DFT results

yttrium manganese chromium silicide YMnCrSi$_{2}$ (space group I$\bar{4}$m2, #119), Lu substitutional on Y (LuY), 1 out of 5; v2-sregTM; density of states within about 0.4 eV of the Fermi level 0.704 states/eV per atom; spin polarisation near the Fermi level 14.92 %; net spin moment of the cell 2.099 μB; largest spin moment on one atom 2.552 μB
VPt$_{4}$SSe$_{9}$ (space group P3m1, #156), neutral Pt on the Se site (Pt$_\text{Se}$) (site 9 of 9), simulation box of 45 atoms; rVV10; density of states within about 0.4 eV of the Fermi level 0.331 states/eV per atom; spin polarisation near the Fermi level 47.36 %; net spin moment of the cell 3.962 μB; largest spin moment on one atom 1.453 μB
intermetallic Ag$_{3}$Cu$_{2}$ (space group R$\bar{3}$m, #166), Pt substitutional on Ag (PtAg) (next to 12 Ag), 1 out of 21; SG4; density of states within about 0.4 eV of the Fermi level 0.284 states/eV per atom
intermetallic Ru$_{7}$Ir$_{3}$ (space group P$\bar{6}$m2, #187); rev-vdW-DF2; density of states within about 0.4 eV of the Fermi level 0.875 states/eV per atom
antiperovskite Cr$_{3}$GaN (space group Pm$\bar{3}$m, #221), O substitutional on N (ON), 1 out of 8; DFT (LDA); density of states within about 0.4 eV of the Fermi level 1.081 states/eV per atom
BaScP2O8 (space group P-3m1); TM; density of states within about 0.4 eV of the Fermi level 0.674 states/eV per atom
In$_{6}$N$_{2}$P$_{3}$Sb (space group Pm, #6); DFT-PBEsol; density of states within about 0.4 eV of the Fermi level 0.110 states/eV per atom
intermetallic Ru$_{2}$CuZn$_{9}$ (space group P4/mmm, #123), neutral Ru on the Zn site (RuZn) (site 4 of 4), simulation box of 48 atoms; DFT-r2SCAN; density of states within about 0.4 eV of the Fermi level 0.435 states/eV per atom
titanium gallium carbide Ti$_{3}$GaC (space group Pm$\bar{3}$m, #221), neutral interstitial Ga (Ga$_\text{i}$), simulation box of 40 atoms; vdW-DF3-opt2; density of states within about 0.4 eV of the Fermi level 0.757 states/eV per atom
niobium titanium oxide NbTi$_{3}$O$_{8}$ (space group Pmm2, #25), neutral interstitial Ti (Ti$_\text{i}$), simulation box of 24 atoms; DFT-PBEsol (remark: doubtful: the cell isn't fully relaxed); density of states within about 0.4 eV of the Fermi level 0.663 states/eV per atom
barium tantalum ruthenium oxide Ba$_{2}$TaRuO$_{6}$ (space group P4/mmm, #123), neutral C at an interstitial site (C$_\text{i}$), simulation box of 30 atoms; DFT-r2SCAN; density of states within about 0.4 eV of the Fermi level 0.069 states/eV per atom; spin polarisation near the Fermi level -58.57 %; net spin moment of the cell 1 μB; largest spin moment on one atom 0.519 μB
fcc Fe (space group Fm-3m); LDA+SOC; density of states within about 0.4 eV of the Fermi level 1.801 states/eV per atom; largest spin moment on one atom 2.429 μB; largest orbital moment on one atom, in size 0.078 μB; vs expt.: ordered moment = 0.7 μB (γ (fcc), for Fe, approximate, metastable γ-Fe at low temperature)
zirconium iron boride ZrFe$_{3}$B$_{2}$ (space group P6/mmm, #191), Ga substitutional on B (GaB), 1 out of 12; v2-sregTM; density of states within about 0.4 eV of the Fermi level 0.724 states/eV per atom; spin polarisation near the Fermi level -45.77 %; net spin moment of the cell 18 μB; largest spin moment on one atom 1.246 μB
titanium silicide TiSi$_{2}$ (space group P3$_{2}$12, #153), Zr substitutional on Ti (ZrTi), 1 out of 9; DFT-r2SCAN; density of states within about 0.4 eV of the Fermi level 0.387 states/eV per atom
intermetallic Zr$_{5}$Ni$_{4}$Al (space group P4/m, #83), Nb substitutional on Zr (NbZr) (4-fold site), 1 out of 15; OFR2; density of states within about 0.4 eV of the Fermi level 0.799 states/eV per atom
manganese iron silicide MnFeSi (space group P$\bar{6}$2m, #189), Al substitutional on Fe (AlFe), 16.7% Al substitution; OFR2; density of states within about 0.4 eV of the Fermi level 0.453 states/eV per atom; spin polarisation near the Fermi level -31.27 %; net spin moment of the cell 25.34 μB; largest spin moment on one atom 3.003 μB
bismuth selenide Bi$_{3}$Se$_{4}$ (space group R$\bar{3}$m, #166), Zr substitutional on Bi (ZrBi) (site 2 of 2), 1 out of 12; HSE12s; density of states within about 0.4 eV of the Fermi level 0.450 states/eV per atom
silver aluminum telluride AgAl$_{2}$Te$_{4}$ (space group P$\bar{4}$2m, #111); optB88-vdW; density of states within about 0.4 eV of the Fermi level 0.419 states/eV per atom
platinum palladium selenide PtPdSe$_{4}$ (space group C2/m, #12); DFT (LDA); density of states within about 0.4 eV of the Fermi level 0.272 states/eV per atom
intermetallic MoAl$_{5}$ (space group P6$_{3}$22, #182), In substitutional on Al (InAl) (site 2 of 3), 1 out of 30; DFT-r2SCAN; density of states within about 0.4 eV of the Fermi level 0.184 states/eV per atom
titanium cobalt silicide TiCoSi (space group P4/nmm, #129), neutral Si on the Co site (SiCo), simulation box of 24 atoms; DFT-PBEsol; density of states within about 0.4 eV of the Fermi level 0.629 states/eV per atom
hafnium platinum telluride Hf$_{6}$PtTe$_{2}$ (space group P31m, #157), neutral Te on the Hf site (TeHf) (11-fold site), simulation box of 27 atoms; DFT-r2SCAN; density of states within about 0.4 eV of the Fermi level 0.587 states/eV per atom
Ti$_{2}$W$_{4}$CN$_{5}$ (space group P3m1, #156), neutral N-site vacancy (VN) (site 1 of 5), simulation box of 48 atoms; DFT-HSE06; density of states within about 0.4 eV of the Fermi level 0.275 states/eV per atom
intermetallic Au$_{2}$Ag$_{7}$ (space group P$\bar{3}$1m, #162), Ni substitutional on Au (NiAu), 25% Ni substitution; DFT (LDA); density of states within about 0.4 eV of the Fermi level 0.377 states/eV per atom
tantalum tungsten carbide Ta$_{2}$W$_{3}$C$_{5}$ (space group Amm2, #38), neutral C-site vacancy (VC) (site 3 of 3), simulation box of 30 atoms; DFT-HSE06; density of states within about 0.4 eV of the Fermi level 0.349 states/eV per atom
nine-layer rhombohedral BaRuO$_{3}$; DFT-r2SCAN; density of states within about 0.4 eV of the Fermi level 0.588 states/eV per atom
titanium palladium sulfide Ti$_{4}$PdS$_{8}$ (space group C2/m, #12), P substitutional on S (PS) (site 1 of 3), 1 out of 16; TM; density of states within about 0.4 eV of the Fermi level 0.367 states/eV per atom
La5Zn3 (space group P4/mmm); r2SCAN+SOC; density of states within about 0.4 eV of the Fermi level 1.034 states/eV per atom
intermetallic Zn$_{6}$InGa$_{8}$ (space group R$\bar{3}$, #148), neutral Ga-site vacancy (VGa) (next to 6 Ga, 1 In and 3 Zn), simulation box of 30 atoms; TM; density of states within about 0.4 eV of the Fermi level 0.345 states/eV per atom
scandium palladium silicide Sc$_{6}$PdSi$_{2}$ (space group P31m, #157), As substitutional on Si (AsSi), 1 out of 6; HSE03 (remark: doubtful: the cells may differ in a second way, such as a distortion that only some of them made, so their differences needn't come from the stated change); density of states within about 0.4 eV of the Fermi level 0.892 states/eV per atom
intermetallic Mg$_{3}$La$_{3}$AuIn$_{2}$ (space group P31m, #157), Hg substitutional on In (HgIn), 1 out of 12; OFR2; density of states within about 0.4 eV of the Fermi level 0.855 states/eV per atom
intermetallic Nb$_{6}$Zn$_{7}$ (space group R$\bar{3}$m, #166); SOGGA; density of states within about 0.4 eV of the Fermi level 0.679 states/eV per atom